{"formula": "calcium lead tin selenide (Ca2PbSnSe4)", "sg": "Cmmm, no. 65", "xc": "r2SCAN+rVV10", "volume per atom [A^3/atom]": 27.0}
{"formula": "PdZr2SeS3", "sg": "Pm", "xc": "DFT (r2SCAN)", "magnetization M [μB per atom]": 0.00}
{"formula": "silver scandium fluoride (AgScF4)", "sg": "P21/c, no. 14", "xc": "r2SCAN+rVV10", "volume per atom [A^3/atom]": 13.8}
{"formula": "strontium lanthanum copper sulfide (SrLaCuS3)", "sg": "Pnma, no. 62", "xc": "hybrid DFT (HSE06)", "formation enthalpy [eV atom⁻¹]": -1.92}
{"formula": "sodium palladium bismuth antimonide (Na8PdBi7Sb2)", "sg": "Pmma, no. 51", "case": "wavelength: 633, thickness: 10", "xc": "r2SCAN+rVV10", "smallest principal plasma frequency ħω_p [eV]": 1.31, "second-highest principal plasma energy divided by the highest": 0.86, "transparency bandwidth above the lowest plasmon energy [eV]": 0.00, "reflectivity at 633 nm [%]": 59, "LSPR quality factor −ε′/ε″ (λ = 633 nm)": 0.95, "L*": 83}
{"formula": "Y2SiI", "sg": "P63/mmc", "xc": "DFT (r2SCAN)", "electron-phonon resistivity at 300 K along the direction of highest conductivity [uOhm cm]": 25.42, "ratio of the resistivity along the least conductive direction to that along the most conductive": 16.29, "phonon-limited resistivity at 77 K from the Ziman formula (r2SCAN) [uOhm cm]": 6.34, "r2SCAN relative temperature coefficient of the electron-phonon resistivity, d(ln ρ)/dT, at 300 K [% per K]": 0.36, "r2SCAN Drude scattering time τ at 300 K [fs]": 13.5, "r2SCAN plasma frequency [eV]": 3.13}
{"formula": "thallium calcium chloride", "sg": "Pnma, no. 62", "xc": "r2SCAN+rVV10", "crystal density [g/cm³]": 4.10, "energy above the lowest-energy combination of other phases [meV/atom]": 8, "cohesive energy of the solid [eV atom⁻¹]": 3.88, "lab value": "TlCaCl3 (phase not stated): density = 3.77 g/cm³"}
{"formula": "La2LiHO3", "sg": "Immm, no. 71", "xc": "DFT (r2SCAN)", "magnetization M [μB per atom]": 0.00}
{"formula": "barium palladium oxide (Ba2PdO4)", "sg": "I4/mmm, no. 139", "xc": "DFT (r2SCAN)", "smallest principal plasma frequency ħω_p [eV]": 0.50, "integrated solar absorptance A_sol of an optically flat surface [%]": 66, "light transmittance τv of a layer of thickness 200 nm under daylight illumination [%]": 4}
{"formula": "tantalum nitride (Ta3N4)", "sg": "Pm-3m, no. 221", "xc": "DFT (r2SCAN)", "formation enthalpy [eV atom⁻¹]": -1.15}
{"formula": "actinium cadmium nitride (AcCd3N3)", "sg": "P63/mmc, no. 194", "xc": "hybrid DFT (HSE06)", "formation enthalpy [eV atom⁻¹]": 0.03}
{"formula": "In2LiPS2", "sg": "I-4m2, no. 119", "case": "start: r²SCAN", "xc": "G₀W₀@r2SCAN", "minimum direct G0W0 band gap (r2SCAN starting point) [eV]": 2.48, "energy difference between the lowest direct and fundamental quasiparticle gaps (G₀W₀, r²SCAN starting point) [eV]": 0.00}